Simulation summary

Task: estimate the rev-vdW-DF2 result for the reaction Ir(C2H4)2(acac)* → Ir(C2H4)(acac)* + C2H4* on Ir(111) precovered with 5.6 NH per nm² (1.61 nm² cell, acac: acetylacetonate) (remark: this method missed its lab check on clean surfaces' barriers; the layer has a lower arrangement that the search missed; the layer rearranges into a higher form than its reference, and a lower one may exist; the search may have missed a lower arrangement of the layer; any barrier to entering the layer is left out).
Answer: transition-state energy referenced to the vapour-phase reactant -0.31 eV

Q: What does RPBE//rev-vdW-DF2 give for the reaction Ru(acac)2(CO)2* → Ru(acac)2(CO)* + CO* on Ru(10-15) precovered with 4.1 CH3 per nm² (1.69 nm² cell, acac: acetylacetonate) (remark: any barrier to entering the layer is left out)?
A: The transition-state energy referenced to the vapour-phase reactant is 1.54 eV.

Q: What does RPBE//rev-vdW-DF2 give for the reaction Co(iPr-dad)2* → Co(CH3CH(CH3)NCHCNCH(CH3)CH3)(iPr-dad)* + H* on Si-terminated CoSi2(111) precovered with 4.0 CH3 per nm² (1.49 nm² cell, iPr-dad: 1,4-diisopropyl-1,4-diazabutadiene) (remark: the layer rearranges into a higher form than its reference, and a lower one may exist; any barrier to entering the layer is left out)?
A: The transition-state energy referenced to the vapour-phase reactant is 2.11 eV.

Q: What does rev-vdW-DF2 give for SiCl4* scission to SiCl3* + Cl* on Si-terminated TaSi2 (10-12) precovered by 7.9 Cl nm⁻² (simulation cell of 1.53 nm² in the surface plane) (remark: this method missed its lab check on clean surfaces' barriers; the layer has a lower arrangement that the search missed; the barrier may be too high, as the path starts above the reactants' lowest state; the surface itself rearranges; counts from the reactant's rearranged layer; the top may be too high, as its layer is in a higher form than the reactant's; may include a further rebuilding of the surface; DFT didn't follow the whole path)?
A: The transition-state energy referenced to the vapour-phase reactant is 1.79 eV and the coverage-induced shift of the transition-state energy from its clean-surface value, both relative to the gas phase is 1.71 eV.

Q: What does r²SCAN+rVV10//rev-vdW-DF2 give for the Co(CH2CHCH2)(CO)3* → Co(CO)3* + CH2CHCH2* step on a mixed Co/Si-terminated CoSi(100) slab carrying 2.6 co-adsorbed N(CH3)2 per nm² (simulation cell of 1.56 nm² in the surface plane) (remark: the same calculation in rev-vdW-DF2 missed its lab check on clean surfaces' barriers; the path may rise further; only an estimate, as no saddle converged; the slab's lower magnetic state isn't used; further bonds break past the saddle)?
A: The transition-state energy referenced to the vapour-phase reactant is -1.30 eV.

Q: What does optB88-vdW//rev-vdW-DF2 give for the reaction AlH3(N(CH3)3)* → AlH3* + N(CH3)3* on Al-terminated Al3Ti(110) precovered with 7.1 Br per nm² (simulation cell of 1.4 nm² in the surface plane) (remark: the same calculation in rev-vdW-DF2 missed its lab check on clean surfaces' barriers; the surface itself rearranges; the layer rearranges into a lower form than its reference; the search may have missed a lower arrangement of the layer; may include a further rebuilding of the surface; only an estimate, as no saddle converged)?
A: The transition-state energy referenced to the vapour-phase reactant is 0.23 eV and the coverage-induced shift of the transition-state energy from its clean-surface value, both relative to the gas phase is 1.08 eV.

Q: What does r²SCAN+rVV10//rev-vdW-DF2 give for SiH3CH3* → CH3* + SiH3* on F-precovered, Si-terminated NbSi2(10-12) (16.3 F/nm²) (simulation cell of 1.53 nm² in the surface plane) (remark: the same calculation in rev-vdW-DF2 missed its lab check on clean surfaces' barriers; the layer has a lower arrangement that the search missed; the surface itself rearranges; the layer rearranges into a higher form than its reference, and a lower one may exist; may include a further rebuilding of the surface; a lower path, on which other bonds change too, may exist)?
A: The transition-state energy referenced to the vapour-phase reactant is 4.66 eV.

Q: What does RPBE//rev-vdW-DF2 give for the reaction PtF6* → PtF5* + F* on Si-terminated PtSi(011) (axes b < a < c) precovered with 2.5 H per nm² (simulation cell of 1.58 nm² in the surface plane) (remark: any barrier to entering the layer is left out; further bonds break past the saddle)?
A: The transition-state energy referenced to the vapour-phase reactant is -5.58 eV.